DFT results

Within HSE06 with spin-orbit coupling, ZnInGa₂As₃Te (space group No. 7) is found to have a HSE06 lowest direct band gap minus fundamental band gap, both including spin–orbit coupling of 0.00 eV.